PtPdMg4 (space group No. 97); DFT-r2SCAN; volumetric mass density: 5.89 g/cm3; formation energy ΔE_cp relative to the most competing phases: 16 meV per atom; E_coh per atom: 3.41 eV/atom; electronic DOS g(E_F): 0.22 per eV per atom
ZrHfN2 (space group No. 166); DFT-r2SCAN; volumetric mass density: 10.44 g/cm3; formation energy ΔE_cp relative to the most competing phases: 50 meV per atom; E_coh per atom: 7.33 eV/atom; electronic DOS g(E_F): 0.31 per eV per atom
cesium tetrathioarsenate (space group No. 217); r²SCAN+rVV10; volumetric mass density: 3.54 g/cm3; formation energy ΔE_cp relative to the most competing phases: 78 meV per atom; E_coh per atom: 3.25 eV/atom
AlGaFe (space group No. 129); DFT-r2SCAN; volumetric mass density: 6.48 g/cm3; formation energy ΔE_cp relative to the most competing phases: 86 meV per atom; E_coh per atom: 3.80 eV/atom; electronic DOS g(E_F): 0.03 per eV per atom